Calculated properties

HSE06+D3(BJ) run on an O vacancy near the interface of amorphous HfO2 on monolayer WSe2, 2.0 Å into the amorphous HfO2 from interface 1, at a site bonded to 3 Hf (remark: one site in one model) finished: total spin magnetization in charge state 0 = 0.00 μB, shortest Hf-Hf distance across the vacancy in charge state 0 = 3.17 Å
RPBE-D3(0) on r2SCAN+rVV10 geometries run on one P atom on free-standing monolayer 1H-MoS2 with a double S vacancy spanning both faces at minimum separation, landing-site geometry finished: total magnetic moment = 1 μB
HSE06 run on N dangling bond (two Si back-bonds) carrying added F in the interface region of Si3N4 on polar GaN, depth 2.5 Å in a-Si3N4 from interface 2 with the N face (000-1) of GaN (remark: one site in one model; the passivant doesn't stay bonded at the defect; the defect moves or rebonds away from this site) finished: total spin magnetization in charge state +2 = 0.00 μB, shortest bond length of the F atom, to Si, charge state +2 = 1.594 Å, Q(F) from IAO analysis, charge state +2 = -0.53 e
HSE06 run on substitutional C on the Si site near the SiO2/4H-SiC(11-20) interface, in 4H-SiC, d = 2.3 Å from interface 1, site CN = 4 (C) (remark: one site in one model) finished: total spin magnetization in charge state +1 = 1 μB, nearest-neighbor distance of the C atom, to C, charge state +1 = 1.496 Å, Q(C) from IAO analysis, charge state +1 = 0.19 e, maximum on-site spin moment from Hirshfeld partitioning, on C, charge state +1 = 0.54 μB